Calculated properties

Task: estimate the GGA-PBE result for 211 MAX phase Ti₂AlC (at 3 GPa).
Answer: atomic volume 13.7 Å³ per atom

Task: estimate the GGA-PBE result for Zr₂CN (space group P3m1, No. 156).
Answer: density of states N(E) averaged over approximately EF ± 0.4 eV 0.251 states/eV per atom and ΔE relative to the P-3m1 configuration -16.27 meV atom⁻¹

Task: estimate the MACE-MPA-0 (machine-learned potential) result for Ta₃Nb₃CN₅ (space group Cm, No. 8) (remark: without LO-TO splitting).
Answer: highest optical phonon frequency at Γ 634 1/cm

Q: What does WC give for fcc elemental barium?
A: The density of states N(E) averaged over approximately EF ± 0.2 eV is 1.664 states/eV per atom.